1. N on O's site in amorphous In-Ga-Zn oxide (In:Ga:Zn = 5:1:3), at an O site originally bonded to In at 2.07 Å, Zn at 2.15 Å, In at 2.23 Å, In at 2.34 Å: HSE06 (relaxed in HSE06) (remark: a learned potential made the glass; not checked against measurements, and a related check on crystals missed; the RPA puts such levels lower in energy; one site in one model; may include the glass's own relaxation) transition level below conduction band (+1/-1) 0.45 eV
2. peroxide O-O dimer (self-trapped holes, defect charge +2) in amorphous In-Zn-O (1:3 In:Zn), mean value for sites at the upper edge of the valence band: HISS (remark: a learned potential made the glass; not checked against measurements, and a related check on crystals missed) transition level below conduction band (+2/0) 1.72 eV, transition level above valence band (+2/0) 1.23 eV
3. N_O in low-density a-InGaZnO4 (5.53 g/cm³), where the host O had bonds of 1.90, 2.02, 2.11 and 2.12 Å to Ga, Zn, In and Zn, respectively: DD-PBE0 (remark: a learned potential made the glass; not checked against measurements, and a related check on crystals missed; a single hole may be bound too weakly; one site in one model) transition level below conduction band (+1/0) 1.05 eV, transition level below conduction band (0/-1) 1.69 eV, transition level above valence band (+1/0) 2.72 eV, transition level above valence band (0/-1) 2.09 eV
4. interstitial O in amorphous In-Ga-Zn oxide (In:Ga:Zn = 2:1:3), at a site where it rests at charge 0 as a peroxide ion, with O bonded to Zn at 1.95 Å, Zn at 1.97 Å, Zn at 2.43 Å, and O bonded to Zn at 1.95 Å, In at 2.22 Å: HSE06 (remark: a learned potential made the glass; not checked against measurements, and a related check on crystals missed; a single hole may be bound too weakly; one site in one model; a lower form of another sort isn't counted) transition level below conduction band (0/-1) 0.01 eV, transition level below conduction band (-1/-2) 1.45 eV, transition level above valence band (0/-1) 2.23 eV, transition level above valence band (-1/-2) 0.79 eV
5. one N atom replacing one O atom in amorphous In-Ga-Zn oxide (In:Ga:Zn atomic ratio 1:1:2), where the host O had bonds of 1.90, 2.08, 2.09 and 2.25 Å to Ga, Zn, In and Zn, respectively: DD-PBE0 (remark: a learned potential made the glass; not checked against measurements, and a related check on crystals missed; a single hole may be bound too weakly; one site in one model) transition level below conduction band (+1/0) 1.86 eV, transition level below conduction band (0/-1) 2.00 eV, transition level above valence band (+1/0) 1.60 eV, transition level above valence band (0/-1) 1.47 eV
6. hydrogen interstitial (H_i) in a-In-Ga-Zn-O with In:Ga:Zn = 4:2:3, mean of the samples: HSE06 (remark: a learned potential made the glass; not checked against measurements; the RPA puts such levels lower in energy) transition level below conduction band (+1/-1, between each charge's most stable site, counting only the hydride at -1) -0.96 eV
7. S adatom on free-standing monolayer h-BN: dielectric-dependent range-separated hybrid r2SCAN (remark: the conduction band edge is a weakly bound state; such values missed their lab check) transition level below conduction band (+1/0) 6.69 eV, transition level below conduction band (0/-1) 2.90 eV
8. Cl on O's site in amorphous In-Ga-Zn oxide (In:Ga:Zn = 2:1:1), mean over sites: r2SCAN (remark: a learned potential made the glass; not checked against measurements; some of its traps are shallow in r2SCAN, and may ionise in a larger cell) transition level below conduction band (+1/-1) -0.81 eV
9. F_O in amorphous In-Ga oxide (In:Ga = 3:1), O site, first coordination shell in the undefected structure: 2 Ga (1.84, 1.88 Å) + 1 In (2.18 Å): r2SCAN (remark: a learned potential made the glass; not checked against measurements; one site in one model; in a larger cell the conduction band may take its electrons) transition level below conduction band (+1/-1) -0.94 eV
10. oxygen interstitial (O_i) in a-In-Ga-Zn-O with In:Ga:Zn = 1:3:6, local structure when q = 0: peroxide unit, O–Ga/O–Zn = 1.88/2.04 Å for one O and 1.99/2.00 Å for the other: DD-PBE0 (remark: a learned potential made the glass; not checked against measurements, and a related check on crystals missed; one site in one model) transition level below conduction band (0/-2) 1.53 eV, transition level above valence band (0/-2) 2.17 eV
11. F_O in amorphous In-Ga oxide (In:Ga = 1:2), O site originally coordinated by four Ga atoms at 1.88, 1.94, 2.03 and 2.07 Å: r2SCAN (remark: a learned potential made the glass; not checked against measurements; one site in one model; includes a lasting rearrangement of the glass) transition level below conduction band (+1/-1) -0.75 eV
12. an O vacancy in amorphous In2O3, 180-atom sample no. 4: HISS (remark: a learned potential made the glass; not checked against measurements; corrected for the glass's own relaxation) transition level below conduction band (+2/0, between each charge's most stable site) -0.62 eV
13. peroxide O-O dimer (self-trapped holes, defect charge +2) in amorphous In-Ga-O (1:1 In:Ga), residing within a few Å of an O atom with states at the top of the valence band, original first shell: 1 Ga at 1.85 Å, 2 In at 2.02 and 2.22 Å: DD-PBE0 (remark: a learned potential made the glass; not checked against measurements, and a related check on crystals missed; one site in one model) transition level below conduction band (+2/0) 1.75 eV, transition level above valence band (+2/0) 1.78 eV
14. interstitial H in amorphous In-Zn oxide (In:Zn = 1:1), mean over samples: DD-PBE0 (remark: a learned potential made the glass; not checked against measurements) transition level below conduction band (+1/-1, between each charge's most stable site, counting only the hydride at -1) -0.82 eV
15. one N atom replacing one O atom in amorphous In-Ga-Zn oxide (In:Ga:Zn atomic ratio 2:3:1), O site, first coordination shell in the undefected structure: 2 Ga (1.84, 1.85 Å) + 1 In (2.16 Å): HSE06 (remark: a learned potential made the glass; not checked against measurements, and a related check on crystals missed; a single hole may be bound too weakly; one site in one model) transition level below conduction band (+1/0) 1.84 eV, transition level below conduction band (0/-1) 0.92 eV, transition level above valence band (+1/0) 0.89 eV, transition level above valence band (0/-1) 1.81 eV
16. oxygen interstitial (O_i) in a-In-Ga-Zn-O with In:Ga:Zn = 1:3:2, at a site where it rests at charge 0 as a peroxide ion, with O bonded to Ga at 1.87 Å, Zn at 2.13 Å, In at 2.46 Å, and O bonded to In at 2.18 Å, In at 2.26 Å: HSE06 (relaxed in HSE06) (remark: a learned potential made the glass; not checked against measurements, and a related check on crystals missed; the RPA puts such levels lower in energy; one site in one model) transition level below conduction band (0/-2) 1.21 eV
17. N_O in amorphous Ga-Zn oxide (Ga:Zn = 5:1), at an O site with original Ga–O bond lengths of 1.81, 1.87 and 1.96 Å: HSE06 (remark: a learned potential made the glass; not checked against measurements, and a related check on crystals missed; a single hole may be bound too weakly; one site in one model) transition level below conduction band (+1/0) 1.63 eV, transition level below conduction band (0/-1) 1.65 eV, transition level above valence band (+1/0) 1.69 eV, transition level above valence band (0/-1) 1.68 eV
18. interstitially incorporated O2 molecule in amorphous indium-gallium oxide (In:Ga molar ratio of 2:1), void-edge site that at charge 0 holds triplet O2 bound end-on to In, O–In = 2.62 Å, distal O not bonded to a metal: HSE06 (relaxed in HSE06) (remark: a learned potential made the glass; not checked against measurements, and a related check on crystals missed; one site in one model) transition level below conduction band (0/-2) 0.39 eV, transition level below conduction band (0/-1) 0.54 eV, transition level below conduction band (-1/-2) 0.24 eV
19. an interstitial O2 molecule in amorphous Ga2O3, at a site beside a void where it rests at charge 0 as a triplet O2 molecule, with O bonded to no metal, and O bonded to no metal: HISS (remark: a learned potential made the glass; not checked against measurements, and a related check on crystals missed; one site in one model) transition level below conduction band (0/-2) 1.39 eV, transition level below conduction band (0/-1) 1.56 eV, transition level below conduction band (-1/-2) 1.23 eV
20. interstitial H in amorphous Ga-Zn-O with an Ga/Zn atomic ratio of 1/2, 156-atom supercell, sample 7: DD-PBE0 (remark: a learned potential made the glass; not checked against measurements) transition level below conduction band (+1/-1, between each charge's most stable site, counting only the hydride at -1) -0.02 eV, transition level below conduction band (+1/-1, between each charge's most stable site) -0.02 eV
21. N_O in amorphous Ga-Zn oxide (Ga:Zn = 1:5), O site originally coordinated by Ga (1.82 Å) and three Zn (1.94, 2.07 and 2.11 Å): HSE06 (remark: a learned potential made the glass; not checked against measurements, and a related check on crystals missed; the RPA puts such levels lower in energy; one site in one model; includes a lasting rearrangement of the glass) transition level below conduction band (+1/-1) 0.91 eV
22. Cl on O's site in amorphous In-Ga-Zn oxide (In:Ga:Zn = 3:1:1), at an O site originally bonded to In at 2.06 Å, In at 2.06 Å, In at 2.17 Å: r2SCAN (remark: a learned potential made the glass; not checked against measurements; one site in one model; includes a lasting rearrangement of the glass) transition level below conduction band (+1/-1) -0.74 eV